Calculated properties

LiNbO2 (P-3m1) was studied in r2SCAN, where its calculated band gap equals 0.00 eV.